Calculated properties

With r2SCAN on HSE06 geometries, we obtain for a nearest-neighbor Mn_Ga–B_Ga pair in wurtzite GaN [P6₃mc] (charge +1, spin 3/2, about C1 symmetry, nucleus: Mn with 4 N at 1.87 to 1.94 Å, part of the defect and with the most spin) (remark: transition-metal guests' couplings missed their lab check; the orbital term is left out, and may be large) a ⁵⁵Mn isotropic hyperfine coupling constant of -62.5 MHz and a uniaxial hyperfine parameter b of manganese-55 (defined by A∥ = a + 2b) of -22.1 MHz.